Calculated properties

Calculations on Fr2ZnF5 (space group P4/mmm) (-1% uniaxial strain along [110]) with r2SCAN+SOC yield a volume of 23 Å³ per atom.